DFT results

AuPd2V in #123 / DFT-PBEsol / lowest optical-branch frequency at the BZ center (negative for an imaginary mode): 77.42 1/cm
GaCu2ScO4 in #164 / DFT-PBEsol / lowest optical-branch frequency at the BZ center (negative for an imaginary mode): 51.03 1/cm / mean high-frequency relative permittivity: 6.141 / static refractive index n(0) averaged over directions: 2.478
ordered Sn0.3Si0.7 in #119, [110] axis strained uniaxially by -3% / DFT-PBEsol / lowest optical-branch frequency at the BZ center (negative for an imaginary mode): 25.58 1/cm
SnAgIrHf in #119 / PET-OMAD-S (machine-learned potential) (remark: doubtful: it relaxed to a cell whose proportions differ from the given one's by over 8%) / lowest optical-branch frequency at the BZ center (negative for an imaginary mode): 80.61 1/cm
D03 AlCu3, uniaxial [111] strain of +1.5%, laterally clamped / PET-OMat-S (machine-learned potential) / lowest optical-branch frequency at the BZ center (negative for an imaginary mode): 142.7 1/cm
Pd5CdAs in #123 / DFT-HSE06 / lowest optical-branch frequency at the BZ center (negative for an imaginary mode): 81.90 1/cm
Zr2TiAu in P4/mmm, +1.6% biaxial strain in the (100) plane / DFT-HSE06 / lowest optical-branch frequency at the BZ center (negative for an imaginary mode): 85.59 1/cm
Fe2Mn2YLaP4 in #21 / MACE-MPA-0 (machine-learned potential) / lowest optical-branch frequency at the BZ center (negative for an imaginary mode): 95.00 1/cm